Calculated properties

| Crystal | System | Functional | Remark | Result |
|---|---|---|---|---|
| elementary step Ru(C2H5)* + O* → Ru(C2H4)* + OH* on Ru(10-11) | - | harmonic transition-state theory on rev-vdW-DF2 | this method missed its lab check on barriers | log₁₀(k1/s⁻¹), forward step, per site with θ = 1 for each adsorbed reactant, T = 200 °C 3.0; log₁₀(k1/s⁻¹), forward step, per site with θ = 1 for each adsorbed reactant, T = 300 °C 4.6; log₁₀(k1/s⁻¹), forward step, per site with θ = 1 for each adsorbed reactant, T = 400 °C 5.7; log10 of the reverse rate coefficient in s⁻¹ per surface site at 300 °C, for unit coverages of the reacting species 7.3 |
| the reaction cyclo[CH2CH2CH2CHCHCH]* → chd* + H* on Mo(110) | chd: 1,3-cyclohexadiene | harmonic transition-state theory on rev-vdW-DF2 | this method missed its lab check on barriers | log10 of the rate constant of the forward reaction in s⁻¹ at 200 °C 10.8; log10 of the rate constant of the forward reaction in s⁻¹ at 300 °C 11.2; log10 of the rate constant of the forward reaction in s⁻¹ at 400 °C 11.5; log10 of the reverse rate coefficient in s⁻¹ per surface site at 300 °C, for unit coverages of the reacting species 5.9 |
| the reaction CH3N* → CH3* + N* on Si-terminated C49-TiSi2(021) (axes a < c < b) | - | harmonic transition-state theory on optB88-vdW//rev-vdW-DF2 | the same calculation in rev-vdW-DF2 missed its lab check on barriers | log10 of the rate constant of the forward reaction in s⁻¹ at 200 °C -4.3; log10 of the rate constant of the forward reaction in s⁻¹ at 300 °C -1.0; log10 of the rate constant of the forward reaction in s⁻¹ at 400 °C 1.3; log10 of the reverse rate coefficient in s⁻¹ per surface site at 300 °C, for unit coverages of the reacting species -8.5 |
| the reaction H2O* + O* → 2 OH* on N-terminated ε-TaN(10-11) | - | harmonic transition-state theory on rev-vdW-DF2 | this method missed its lab check on barriers | log₁₀(k1/s⁻¹), forward step, per site with θ = 1 for each adsorbed reactant, T = 200 °C 9.3; log₁₀(k1/s⁻¹), forward step, per site with θ = 1 for each adsorbed reactant, T = 300 °C 9.9; log₁₀(k1/s⁻¹), forward step, per site with θ = 1 for each adsorbed reactant, T = 400 °C 10.2; log10 of the reverse rate coefficient in s⁻¹ per surface site at 300 °C, for unit coverages of the reacting species 4.2 |
| reaction Ir(Cp)* → Ir(cyclo[CCHCHCHCH])* + H* on Ir(111) | - | harmonic transition-state theory on RPBE//rev-vdW-DF2 | - | log10 of the rate constant of the forward reaction in s⁻¹ at 200 °C -5.1; log10 of the rate constant of the forward reaction in s⁻¹ at 300 °C -2.1; log10 of the rate constant of the forward reaction in s⁻¹ at 400 °C 0.0; log10 of the reverse rate coefficient in s⁻¹ per surface site at 300 °C, for unit coverages of the reacting species 10.4 |
| the reaction H2* + O* → OH* + H* on Si-terminated tetragonal WSi2(112) | - | harmonic transition-state theory on optB88-vdW//rev-vdW-DF2 | the same calculation in rev-vdW-DF2 missed its lab check on barriers; the surface itself rearranges | log₁₀(k1/s⁻¹), forward step, per site with θ = 1 for each adsorbed reactant, T = 200 °C 1.1; log₁₀(k1/s⁻¹), forward step, per site with θ = 1 for each adsorbed reactant, T = 300 °C 2.5; log₁₀(k1/s⁻¹), forward step, per site with θ = 1 for each adsorbed reactant, T = 400 °C 3.5; log10 of the reverse rate coefficient in s⁻¹ per surface site at 300 °C, for unit coverages of the reacting species -1.4 |
| the reaction Rh(Me-amd)(CO)2* + O* → Rh(Me-amd)(CO)* + CO2* on Rh(111) | Me-amd: N,N'-dimethylacetamidinate | harmonic transition-state theory on rev-vdW-DF2 | this method missed its lab check on barriers; the saddle is only one stage's, and another may be higher; DFT didn't follow the whole path | log₁₀(k1/s⁻¹), forward step, per site with θ = 1 for each adsorbed reactant, T = 200 °C -3.4; log₁₀(k1/s⁻¹), forward step, per site with θ = 1 for each adsorbed reactant, T = 300 °C -0.4; log₁₀(k1/s⁻¹), forward step, per site with θ = 1 for each adsorbed reactant, T = 400 °C 1.7; log10 of the reverse rate coefficient in s⁻¹ per surface site at 300 °C, for unit coverages of the reacting species 2.3 |
| IrSi(011) surface reaction cyclo[CH(SiCl2)CHCHCHCH]* → cyclo[CH(SiCl)CHCHCHCH]* + Cl* (silicon termination, unit cell with b < a < c) | - | harmonic transition-state theory on r²SCAN+rVV10//rev-vdW-DF2 | the same calculation in rev-vdW-DF2 missed its lab check on barriers | log10 of the rate constant of the forward reaction in s⁻¹ at 200 °C 8.5; log10 of the rate constant of the forward reaction in s⁻¹ at 300 °C 9.3; log10 of the rate constant of the forward reaction in s⁻¹ at 400 °C 9.8; log10 of the reverse rate coefficient in s⁻¹ per surface site at 300 °C, for unit coverages of the reacting species 8.0 |
| the reaction Al(iPr-amd)(CH3)2* → Al(iPr-amd)(CH3)* + CH3* on Al/Co-terminated CoAl(110) | iPr-amd: N,N'-diisopropylacetamidinate | harmonic transition-state theory on r²SCAN+rVV10//rev-vdW-DF2 | the same calculation in rev-vdW-DF2 missed its lab check on barriers; the slab's lower magnetic state isn't used | log10 of the rate constant of the forward reaction in s⁻¹ at 200 °C 13.0; log10 of the rate constant of the forward reaction in s⁻¹ at 300 °C 13.1; log10 of the rate constant of the forward reaction in s⁻¹ at 400 °C 13.1; log10 of the reverse rate coefficient in s⁻¹ per surface site at 300 °C, for unit coverages of the reacting species 3.7; log10 γ at 300 °C, γ = reaction probability per gas-surface collision 0.0 |
| the reaction CH3NHCH2* → CH3NHCH* + H* on Ni(111) | - | harmonic transition-state theory on rev-vdW-DF2 | this method missed its lab check on barriers | log10 of the rate constant of the forward reaction in s⁻¹ at 200 °C 8.2; log10 of the rate constant of the forward reaction in s⁻¹ at 300 °C 9.0; log10 of the rate constant of the forward reaction in s⁻¹ at 400 °C 9.6; log10 of the reverse rate coefficient in s⁻¹ per surface site at 300 °C, for unit coverages of the reacting species 7.9 |
| the reaction Pt(acac)* → Pt* + acac* on Pt(111) | acac: acetylacetonate | harmonic transition-state theory on optB88-vdW//rev-vdW-DF2 | the same calculation in rev-vdW-DF2 missed its lab check on barriers | log10 of the rate constant of the forward reaction in s⁻¹ at 200 °C 3.9; log10 of the rate constant of the forward reaction in s⁻¹ at 300 °C 5.5; log10 of the rate constant of the forward reaction in s⁻¹ at 400 °C 6.5; log10 of the reverse rate coefficient in s⁻¹ per surface site at 300 °C, for unit coverages of the reacting species 12.6 |
| Al(CH3)2F* dissociation to Al(CH3)2* + F* on the IrAl(110) surface exposing both Al and Ir | - | harmonic transition-state theory on RPBE//rev-vdW-DF2 | - | log10 of the rate constant of the forward reaction in s⁻¹ at 200 °C 0.2; log10 of the rate constant of the forward reaction in s⁻¹ at 300 °C 2.4; log10 of the rate constant of the forward reaction in s⁻¹ at 400 °C 4.0; log10 of the reverse rate coefficient in s⁻¹ per surface site at 300 °C, for unit coverages of the reacting species 8.8; log10 γ at 300 °C, γ = reaction probability per gas-surface collision -7.3 |
| the reaction AlH(CH3)2Br* + TaBr4* → Al(CH3)2Br* + TaHBr4* on Al-terminated Al3Ta(110) | - | harmonic transition-state theory on rev-vdW-DF2 | this method missed its lab check on barriers; close to its periodic image, so may depend on the cell's size; the barrier may be too low, as DFT didn't follow the whole path; a much lower path may exist | log₁₀(k1/s⁻¹), forward step, per site with θ = 1 for each adsorbed reactant, T = 200 °C -10.1; log₁₀(k1/s⁻¹), forward step, per site with θ = 1 for each adsorbed reactant, T = 300 °C -6.3; log₁₀(k1/s⁻¹), forward step, per site with θ = 1 for each adsorbed reactant, T = 400 °C -3.6; log10 of the reverse rate coefficient in s⁻¹ per surface site at 300 °C, for unit coverages of the reacting species -5.3 |
| reaction Co(iPr-amd)* → Co* + iPr-amd* on Co/Si-terminated CoSi(100) | iPr-amd: N,N'-diisopropylacetamidinate | harmonic transition-state theory on RPBE//rev-vdW-DF2 | DFT didn't follow the whole path | log10 of the rate constant of the forward reaction in s⁻¹ at 200 °C 0.9; log10 of the rate constant of the forward reaction in s⁻¹ at 300 °C 3.1; log10 of the rate constant of the forward reaction in s⁻¹ at 400 °C 4.6; log10 of the reverse rate coefficient in s⁻¹ per surface site at 300 °C, for unit coverages of the reacting species 3.7 |
| breakdown of Al(C2H5)3I already adsorbed on Al-terminated θ-CuAl2(001) into co-products Al(C2H5)2I* and C2H5* | - | harmonic transition-state theory on rev-vdW-DF2 | this method missed its lab check on barriers; the saddle is mainly another motion than the bond's breaking | log10 of the rate constant of the forward reaction in s⁻¹ at 200 °C 8.1; log10 of the rate constant of the forward reaction in s⁻¹ at 300 °C 8.8; log10 of the rate constant of the forward reaction in s⁻¹ at 400 °C 9.3; log10 of the reverse rate coefficient in s⁻¹ per surface site at 300 °C, for unit coverages of the reacting species 4.3 |
| the reaction BO* → B* + O* on Ru/Si-terminated CsCl-type RuSi(110) | - | harmonic transition-state theory on optB88-vdW//rev-vdW-DF2 | the same calculation in rev-vdW-DF2 missed its lab check on barriers; the surface itself rearranges | log10 of the rate constant of the forward reaction in s⁻¹ at 200 °C -12.4; log10 of the rate constant of the forward reaction in s⁻¹ at 300 °C -8.2; log10 of the rate constant of the forward reaction in s⁻¹ at 400 °C -5.2; log10 of the reverse rate coefficient in s⁻¹ per surface site at 300 °C, for unit coverages of the reacting species 4.4 |
| the reaction Ni(dmap)* → Ni(CH3N(CH3)CH2C(CH3)O)* + H* on Ni/Si-terminated NiSi(111) | dmap: 1-dimethylamino-2-propoxide | harmonic transition-state theory on optB88-vdW//rev-vdW-DF2 | the same calculation in rev-vdW-DF2 missed its lab check on barriers; the barrier may be too low, as DFT didn't follow the whole path | log10 of the rate constant of the forward reaction in s⁻¹ at 200 °C -4.7; log10 of the rate constant of the forward reaction in s⁻¹ at 300 °C -1.6; log10 of the rate constant of the forward reaction in s⁻¹ at 400 °C 0.7; log10 of the reverse rate coefficient in s⁻¹ per surface site at 300 °C, for unit coverages of the reacting species 0.7 |
| the reaction CH3NH* → CH3* + NH* on Si-terminated Mo3Si(110) | - | harmonic transition-state theory on rev-vdW-DF2 | this method missed its lab check on barriers | log10 of the rate constant of the forward reaction in s⁻¹ at 200 °C -6.1; log10 of the rate constant of the forward reaction in s⁻¹ at 300 °C -2.8; log10 of the rate constant of the forward reaction in s⁻¹ at 400 °C -0.5; log10 of the reverse rate coefficient in s⁻¹ per surface site at 300 °C, for unit coverages of the reacting species -6.3 |
| the reaction CH3C(CH2)CH3* → CH3C(CH)CH3* + H* on Al-terminated γ-TiAl(110) | - | harmonic transition-state theory on r²SCAN+rVV10//rev-vdW-DF2 | the same calculation in rev-vdW-DF2 missed its lab check on barriers; the slab's lower magnetic state isn't used | log10 of the rate constant of the forward reaction in s⁻¹ at 200 °C 5.0; log10 of the rate constant of the forward reaction in s⁻¹ at 300 °C 6.1; log10 of the rate constant of the forward reaction in s⁻¹ at 400 °C 6.9; log10 of the reverse rate coefficient in s⁻¹ per surface site at 300 °C, for unit coverages of the reacting species 3.5; log10 γ at 300 °C, γ = reaction probability per gas-surface collision -5.2 |
| the reaction MoOCl4* + SiH3* → MoOCl3* + SiH3Cl* on Si-terminated hexagonal MoSi2(10-11) | - | harmonic transition-state theory on rev-vdW-DF2 | this method missed its lab check on barriers; close to its periodic image, so may depend on the cell's size; only an estimate, as no saddle converged; further bonds break past the saddle | log₁₀(k1/s⁻¹), forward step, per site with θ = 1 for each adsorbed reactant, T = 200 °C -6.0; log₁₀(k1/s⁻¹), forward step, per site with θ = 1 for each adsorbed reactant, T = 300 °C -2.7; log₁₀(k1/s⁻¹), forward step, per site with θ = 1 for each adsorbed reactant, T = 400 °C -0.4; log10 of the reverse rate coefficient in s⁻¹ per surface site at 300 °C, for unit coverages of the reacting species -3.0 |
| the reaction CH* → C* + H* on Al/Sc-terminated Al3Sc(111) precovered with 14.6 N per nm² | 1.16 nm² cell | harmonic transition-state theory on rev-vdW-DF2 | this method missed its lab check on clean surfaces' barriers; the surface itself rearranges; the layer rearranges into a lower form than its reference; the layer has a lower arrangement that the search missed; the barrier may be too high, as the path starts above the reactants' lowest state; counts from the reactant's rearranged layer; may include a further rebuilding of the surface | log10 of the rate constant of the forward reaction in s⁻¹ at 200 °C -5.1; log10 of the rate constant of the forward reaction in s⁻¹ at 300 °C -1.9; log10 of the rate constant of the forward reaction in s⁻¹ at 400 °C 0.4 |
| SiFI2_ads → SiFI_ads + I_ads on silicon-terminated CoSi2(111) | - | harmonic transition-state theory on rev-vdW-DF2 | this method missed its lab check on barriers | log10 of the rate constant of the forward reaction in s⁻¹ at 200 °C 12.1; log10 of the rate constant of the forward reaction in s⁻¹ at 300 °C 12.1; log10 of the rate constant of the forward reaction in s⁻¹ at 400 °C 12.1; log10 of the reverse rate coefficient in s⁻¹ per surface site at 300 °C, for unit coverages of the reacting species 8.9 |
| reaction Ni(acac)2* → Ni(CH3C(O)CC(CH3)O)(acac)* + H* on Al/Ni-terminated NiAl(110) precovered with 1.8 acac per nm² | 1.64 nm² cell, acac: acetylacetonate | harmonic transition-state theory on optB88-vdW//rev-vdW-DF2 | the same calculation in rev-vdW-DF2 missed its lab check on clean surfaces' barriers; may be too fast, as any rise to the separated fragments isn't counted | log10 of the rate constant of the forward reaction in s⁻¹ at 200 °C 0.9; log10 of the rate constant of the forward reaction in s⁻¹ at 300 °C 3.1; log10 of the rate constant of the forward reaction in s⁻¹ at 400 °C 4.6; log10 of the reactive uptake coefficient at 300 °C, excluding site blocking by the layer 0.0 |
| reaction Ni(CH2CCH2)* → Ni* + CH2CCH2* on Ni-terminated δ-Ni2Si(100) (axes b < a < c) | - | harmonic transition-state theory on r²SCAN+rVV10//rev-vdW-DF2 | the same calculation in rev-vdW-DF2 missed its lab check on barriers | log10 of the rate constant of the forward reaction in s⁻¹ at 200 °C 7.4; log10 of the rate constant of the forward reaction in s⁻¹ at 300 °C 8.3; log10 of the rate constant of the forward reaction in s⁻¹ at 400 °C 9.0; log10 of the reverse rate coefficient in s⁻¹ per surface site at 300 °C, for unit coverages of the reacting species 10.8 |
| the reaction Si(CH3)3(N(CH3)2)* → Si(CH3)3* + N(CH3)2* on W(110) | - | harmonic transition-state theory on rev-vdW-DF2 | this method missed its lab check on barriers; only an estimate, as no saddle converged | log10 of the rate constant of the forward reaction in s⁻¹ at 200 °C 6.7; log10 of the rate constant of the forward reaction in s⁻¹ at 300 °C 7.6; log10 of the rate constant of the forward reaction in s⁻¹ at 400 °C 8.3; log10 of the reverse rate coefficient in s⁻¹ per surface site at 300 °C, for unit coverages of the reacting species -2.5; log10 γ at 300 °C, γ = reaction probability per gas-surface collision -1.4 |
| cyclo[C(CH2CH3)(SiCl3)CHCHCHCH]* → EtCp* + SiCl3* on Si-terminated NiSi2(111) | - | harmonic transition-state theory on r²SCAN+rVV10//rev-vdW-DF2 | the same calculation in rev-vdW-DF2 missed its lab check on barriers | log10 of the rate constant of the forward reaction in s⁻¹ at 200 °C -2.8; log10 of the rate constant of the forward reaction in s⁻¹ at 300 °C 0.4; log10 of the rate constant of the forward reaction in s⁻¹ at 400 °C 2.6; log10 of the reverse rate coefficient in s⁻¹ per surface site at 300 °C, for unit coverages of the reacting species -9.3; log10 γ at 300 °C, γ = reaction probability per gas-surface collision -9.8 |
| elementary step AlH(CH3)Cl* + * → AlHCl* + CH3* on Al-terminated Al3Ti(110) | - | harmonic transition-state theory on rev-vdW-DF2 | this method missed its lab check on barriers; the saddle is mainly another motion than the bond's breaking | log10 of the rate constant of the forward reaction in s⁻¹ at 200 °C 6.9; log10 of the rate constant of the forward reaction in s⁻¹ at 300 °C 7.9; log10 of the rate constant of the forward reaction in s⁻¹ at 400 °C 8.7; log10 of the reverse rate coefficient in s⁻¹ per surface site at 300 °C, for unit coverages of the reacting species 11.1; log10 γ at 300 °C, γ = reaction probability per gas-surface collision 0.0 |
| Al(C2H5)2F_ads → Al(C2H5)2_ads + F_ads on aluminum-terminated RuAl(100) | - | harmonic transition-state theory on RPBE//rev-vdW-DF2 | - | log10 of the rate constant of the forward reaction in s⁻¹ at 200 °C 4.2; log10 of the rate constant of the forward reaction in s⁻¹ at 300 °C 5.8; log10 of the rate constant of the forward reaction in s⁻¹ at 400 °C 7.0; log10 of the reverse rate coefficient in s⁻¹ per surface site at 300 °C, for unit coverages of the reacting species 10.1; log10 γ at 300 °C, γ = reaction probability per gas-surface collision -4.7 |
| reaction SiH* → H* + Si* on Si-terminated HfSi(210) (axes b < c < a) | - | harmonic transition-state theory on rev-vdW-DF2 | this method missed its lab check on barriers | log10 of the rate constant of the forward reaction in s⁻¹ at 200 °C 10.8; log10 of the rate constant of the forward reaction in s⁻¹ at 300 °C 11.2; log10 of the rate constant of the forward reaction in s⁻¹ at 400 °C 11.5; log10 of the reverse rate coefficient in s⁻¹ per surface site at 300 °C, for unit coverages of the reacting species 9.9 |
| the reaction HN(CH3)2* → N(CH3)2* + H* on Si-terminated PtSi(011) (axes b < a < c) | - | harmonic transition-state theory on r²SCAN+rVV10//rev-vdW-DF2 | the same calculation in rev-vdW-DF2 missed its lab check on barriers | log10 of the rate constant of the forward reaction in s⁻¹ at 200 °C 4.6; log10 of the rate constant of the forward reaction in s⁻¹ at 300 °C 6.1; log10 of the rate constant of the forward reaction in s⁻¹ at 400 °C 7.2; log10 of the reverse rate coefficient in s⁻¹ per surface site at 300 °C, for unit coverages of the reacting species -0.3; log10 γ at 300 °C, γ = reaction probability per gas-surface collision 0.0 |